First-principles data

With r2SCAN on HSE06 geometries, we obtain for P incorporated on the O sublattice (P_O) in monoclinic hafnium dioxide (charge +2, spin 1/2, on the O site with 3 Hf at a mean 2.08 Å, about C1 symmetry, nucleus: O with 3 Hf at 2.03 to 2.14 Å, 2.66 Å from the atom with the most spin) (remark: this charge is never the stable one) a CQ(¹⁷O) of -0.68 MHz and a Voronoi atomic spin population ρ of 0.040 electrons. With r2SCAN on HSE06 geometries, we obtain for As incorporated on the Si sublattice adjacent to B incorporated on the Si sublattice (As_Si–B_Si) in alpha-quartz silicon dioxide (charge +1, spin 1/2, about C1 symmetry, nucleus: O with 2 Si at 1.61 to 1.63 Å, 2.63 Å from the atom with the most spin) (remark: HSE06, which gave the structure, may spread the hole too far) a CQ(¹⁷O) of -5.18 MHz and a Voronoi atomic spin population ρ of 0.047 electrons. Calculations on N incorporated on the O sublattice (N_O) in α-aluminium oxide (charge 0, spin 1/2, about C2 symmetry, nucleus: O with 4 Al at 1.86 to 2.02 Å, 2.69 Å from the atom with the most spin, mean of 2 alike) with r2SCAN on HSE06 geometries yield a CQ(¹⁷O) of 2.30 MHz and a Voronoi atomic spin population ρ of 0.042 electrons.